Compound & Space group & Functional & V_RPA [A^3/atom] \\
\hline
orthorhombic Sc3Ge & Pnma & the RPA on the volume (on r2SCAN's orbitals) & 21.95 \\
Li2Cr2B4O9(OH)3 & P1 & the RPA on the volume (on r2SCAN's orbitals) & 7.33 \\